compound & case & method & remark & result \\
\hline
clean (101)-oriented anatase-type TiO2 surface & C atom (bonded to N and 2 C; C-N 1.36 Å, C-C 1.40 to 1.41 Å) of intact adsorbed benzotriazole, coverage 0.86 per nm² & r2SCAN on r2SCAN+rVV10 geometries & - & Bader charge of C (ground state) 0.49 e; Bader charge of C (with the core hole, counting its charge) -0.83 e; adsorbate's gain of Bader electrons with the core hole (which overstates the charge transfer) 0.10 \\
reaction Ti(CH3)2(Cp)* → Ti(CH3)(Cp)* + CH3* on Si/Ti-terminated Ti5Si3(0001) & - & RPBE//rev-vdW-DF2 & this method puts whole depositions too far uphill; the program warned about an electronic state & reaction energy (each species adsorbed separately) -0.77 eV \\